First-principles data

rev-vdW-DF2 predicts that tetragonal BiHgO2I (P4mm) has a volume of 24 Å³ per atom.
DFT (PBEsol) predicts that tetragonal LiSn (P4/mmm) has a calculated band gap of 0.0 eV. Experimentally, LiSn (P2/m) has a band gap of 0 eV (metallic, no gap).
r2SCAN meta-GGA gives BaPbO2 (C2/c) a mean mass of the heavier carrier of 1.07 mₑ.
r2SCAN+rVV10 predicts that orthorhombic KNaSe3 (Cmc21) has a calculated band gap of 1.1 eV.